## Ta2CoP (Amm2)
SCAN+rVV10 results
N(E) within ~0.2 eV of EF: 0.852 states/eV per atom
average Fermi velocity: 2.989 10⁵ m/s

## MgMoRu2 (P4/mmm)
rSCAN results
N(E) within ~0.2 eV of EF: 0.511 states/eV per atom
average Fermi velocity: 3.798 10⁵ m/s

## Ru2ZnAl3 (Cmmm)
vdW-DF3-opt1 results
N(E) within ~0.2 eV of EF: 0.359 states/eV per atom

## PdPt3 (I4/mmm), on the lattice of PdCu3
HSE06 hybrid DFT results
N(E) within ~0.2 eV of EF: 0.969 states/eV per atom
average Fermi velocity: 4.535 10⁵ m/s

## Pt2CdCu (P4/mmm)
r2SCAN meta-GGA results
N(E) within ~0.2 eV of EF: 0.376 states/eV per atom
average Fermi velocity: 7.889 10⁵ m/s
polarization-averaged intraband plasma energy: 6.788 eV
intraband plasma frequency ωp (E ∥ ab): 6.961 eV
ħω_p,c: 6.428 eV
direction-averaged ρλ: 9.613 10⁻¹⁶ Ω m²

## molybdenum mononitride (P63/mmc), -2.4% (10-10) biaxial strain
optB88-vdW results
N(E) within ~0.2 eV of EF: 0.379 states/eV per atom

## RuSn2 (I4/mcm), -1% biaxial strain in the (110) plane
BEEF-vdW results
N(E) within ~0.2 eV of EF: 0.724 states/eV per atom
strain energy per atom: 2.921 meV/atom
average in-plane stress (σxx + σyy)/2 (tensile > 0): -2.252 GPa

## Ta2VB4 (Immm)
DFT-LDA results
N(E) within ~0.2 eV of EF: 0.368 states/eV per atom

## VWPt2 (Cmmm)
DFT (PBEsol) results
N(E) within ~0.2 eV of EF: 0.833 states/eV per atom
average Fermi velocity: 3.738 10⁵ m/s
GH: 160.8 GPa
VRH-averaged elastic modulus E: 408.7 GPa
polarization-averaged intraband plasma energy: 5.897 eV
direction-averaged ρλ: 7.931 10⁻¹⁶ Ω m²

## In8SnPb (C2/m)
MGGAC results
N(E) within ~0.2 eV of EF: 0.444 states/eV per atom

## Al4NAs3 (Amm2), +3% (010) biaxial strain
r2SCAN-L results
remark: doubtful: the average over energy may be far from the value at the Fermi level itself, and can even change the other way
N(E) within ~0.2 eV of EF: 0.099 states/eV per atom

## PbSi6C (P-42m)
MS2 results
N(E) within ~0.2 eV of EF: 0.116 states/eV per atom

## RuMo3C2N2 (P-3m1)
optB88-vdW results
N(E) within ~0.2 eV of EF: 0.385 states/eV per atom

## RhAl (P2/m)
LDA (VWN) results
N(E) within ~0.2 eV of EF: 0.590 states/eV per atom

## CaZn2GaAl (Imm2)
WC results
N(E) within ~0.2 eV of EF: 0.366 states/eV per atom

## NbPd5Zn (P4/mmm)
SG4 results
N(E) within ~0.2 eV of EF: 0.207 states/eV per atom